Simulation summary

At the DFT-HSE06 level, a Ni$_\text{i}$ center in 4H-SiC (4H polytype, charge +2, spin 1, about C3v symmetry, nucleus: C with 4 Si at 1.88 to 1.90 Å, 5.0 Å from the atom with the most spin, mean of 6 alike) shows a principal ¹³C hyperfine value (smallest in size) of 1.18 MHz, a principal ¹³C hyperfine value (middle in size) of 1.26 MHz, a principal ¹³C hyperfine value (largest in size) of 2.12 MHz and a core-polarization part of the isotropic ¹³C hyperfine coupling of -0.16 MHz. According to DFT-HSE06, a Cl$_\text{C}$ center in C (Fd$\bar{3}$m, no. 227) (charge -1, spin 1, about C2v symmetry, nucleus: C with 4 C at 1.48 to 1.56 Å, 1.48 Å from the atom with the most spin, mean of 4 alike) has a principal ¹³C hyperfine value (smallest in size) of -11.0 MHz, a principal ¹³C hyperfine value (middle in size) of -12.1 MHz, a principal ¹³C hyperfine value (largest in size) of -12.9 MHz and a core-polarization part of the isotropic ¹³C hyperfine coupling of 1.62 MHz.